α-cristobalite SiO2(101) at a hydroxyl coverage of 4.9 nm⁻² (one OH per silanol Si), reaction O-H* + AsCl3 → O-AsCl2* + HCl (first ligand exchange), 1.63 nm² cell | transition-state theory on rev-vdW-DF2//r2SCAN+rVV10 (remark: r2SCAN+rVV10 missed its lab check on barriers) | log10 k for the surface reaction of the adsorbed reactant (k in s⁻¹, 300 °C): 4.3 | log10 k for the surface reaction of the adsorbed reactant (k in s⁻¹, 400 °C): 5.3